DFT results

| Formula | Symmetry | Functional | Result |
|---|---|---|---|
| Sc8P3Se4S | R-3m, #166 | DFT (r2SCAN) | reflectance (450 nm) 26 %; reflectance (550 nm) 22 %; reflectance (633 nm) 22 %; reflectance (650 nm) 22 % |
| VCrC | P3m1, #156 | DFT (r2SCAN) | field gradient Vzz (V) -0.70 ×10²¹ V/m²; field gradient's asymmetry (V) 0.31; quadrupole coupling size (V) 0.876 MHz; highest NQR line (V) 0.186 MHz; field gradient Vzz (Cr) -2.42 ×10²¹ V/m²; field gradient's asymmetry (Cr) 0.07 |
| Sr3CaNb2O9 | P21/c, #14 | DFT (r2SCAN) | hole mass (at 3° from the normal to the ab plane) 8.0 m_e; hole mass (along b) 11 m_e; hole mass (at 3° from a) 38 m_e |
| Sc2TiS4 | C2/m | r²SCAN shifted to the HSE06 gap | refractive index at 589 nm (at 31° from b) 2.63; refractive index at 589 nm (at 31° from a) 3.95; refractive index at 589 nm (nearly perpendicular to the ab plane) 2.97 |